r2SCAN+rVV10 run on Rb3LaEr2Te6 in C2/m finished: splitting of the top two valence bands = 0.00 eV
r²SCAN run on BaLaTcN4 in P21/m finished: splitting of the top two valence bands = 0.00 eV
r²SCAN run on PmBiO4 in #15 finished: splitting of the top two valence bands = 0.08 eV
r2SCAN+rVV10 run on TlCdTeCl in #156 finished: splitting of the top two valence bands = 0.00 eV
r2SCAN+rVV10 run on KAgScCl5 in #15 finished: splitting of the top two valence bands = 0.04 eV
r2SCAN+rVV10 run on KTlGeSe3 in C2/m finished: splitting of the top two valence bands = 0.07 eV
r²SCAN run on KSrAsO4 in #19 finished: splitting of the top two valence bands = 0.00 eV
r²SCAN run on NaZr2(AsO4)3 in R-3c finished: splitting of the top two valence bands = 0.00 eV
r²SCAN run on KVO(SO4)2 in #19 finished: splitting of the top two valence bands = 0.00 eV
r2SCAN+rVV10 run on CsNbBr3Cl3 in #160 finished: splitting of the top two valence bands = 0.08 eV
r²SCAN run on RbNbF6 in #148 finished: splitting of the top two valence bands = 0.00 eV
r²SCAN run on K3Nb(O2)4 in I-42m finished: splitting of the top two valence bands = 0.10 eV
r2SCAN+rVV10 run on K2LiVSe4 in Fddd finished: splitting of the top two valence bands = 0.00 eV
r2SCAN+rVV10 run on Ba5Bi2OS in #123 finished: splitting of the top two valence bands = 0.00 eV
r2SCAN+rVV10 run on C5H4Cl2Cu3N3 in #11 finished: splitting of the top two valence bands = 0.00 eV
r2SCAN+rVV10 run on Mg4CdTe5 in #156 finished: splitting of the top two valence bands = 0.00 eV